Computed values

Within optB88-vdW on rev-vdW-DF2 geometries, an ordered monolayer of the thiol C12H10S (R-SH → RS* + ½ H2, R = biphenyl-4-yl) on bare (110)-oriented tungsten surface (grafting density 4.04 molecules/nm², 2 per simulation cell) (remark: not checked against measurements; noisy by about 0.05 eV) is found to have a work function of the surface without the monolayer of 5.07 eV. Within optB88-vdW on rev-vdW-DF2 geometries, an ordered monolayer of the thiol C10H5F17S (R-SH → RS* + ½ H2, R = 1H,1H,2H,2H-perfluorodecyl) on bare TiN(100) (3.74 molecules per nm², 2 per cell) (remark: not checked against measurements; noisy by about 0.05 eV) is found to have a work function of the surface without the monolayer of 3.19 eV. An ordered monolayer of the carboxylic acid C12H24O3 (R-COOH → RCOO* + ½ H2, R = 11-hydroxyundecyl) on bare Mo(110) (4.09 molecules per nm², 2 per cell) was studied in BEEF-vdW on rev-vdW-DF2 geometries (remark: not checked against measurements), where its work function of the surface without the monolayer equals 4.80 eV. Within BEEF-vdW on rev-vdW-DF2 geometries, an ordered monolayer of the thiol C11H24S (R-SH → RS* + ½ H2, R = undecyl) on bare Ag(111) (5.56 molecules per nm², 2 per cell) (remark: not checked against measurements) is found to have a work function of the surface without the monolayer of 4.65 eV. Within optB88-vdW on rev-vdW-DF2 geometries, an ordered monolayer of the thiol C4H10S (R-SH → RS* + ½ H2, R = butyl) on bare Ru(0001) (4.54 molecules per nm², 2 per cell) (remark: not checked against measurements; noisy by about 0.05 eV) is found to have a work function of the surface without the monolayer of 5.32 eV. An ordered monolayer of the phosphonic acid C6H7O3P (R-PO(OH)2 → RPO3H* + ½ H2, R = phenyl) on bare (111)-oriented copper surface (grafting density 3.64 molecules/nm², 1 per simulation cell) was studied in optB88-vdW on rev-vdW-DF2 geometries (remark: not checked against measurements; noisy by about 0.05 eV), where its work function of the surface without the monolayer equals 5.08 eV. Within optB88-vdW on rev-vdW-DF2 geometries, an ordered monolayer of the phosphonic acid C4H11O3P (R-PO(OH)2 → RPO3H* + ½ H2, R = butyl) on bare (111)-oriented gold surface (grafting density 4.58 molecules/nm², 1 per simulation cell) (remark: not checked against measurements; noisy by about 0.05 eV; without the herringbone reconstruction) is found to have a work function of the surface without the monolayer of 5.46 eV. An ordered monolayer of the phosphonic acid C12H27O3P (R-PO(OH)2 → RPO3H* + ½ H2, R = dodecyl) on bare Ta(110) (4.35 molecules per nm², 1 per cell) was studied in optB88-vdW on rev-vdW-DF2 geometries (remark: not checked against measurements; noisy by about 0.05 eV), where its work function of the surface without the monolayer equals 4.99 eV. Within optB88-vdW on rev-vdW-DF2 geometries, an ordered monolayer of the thiol C2H6S (R-SH → RS* + ½ H2, R = ethyl) on bare (0001)-oriented cobalt surface (grafting density 3.81 molecules/nm², 1 per simulation cell) (remark: not checked against measurements; noisy by about 0.05 eV) is found to have a work function of the surface without the monolayer of 5.23 eV.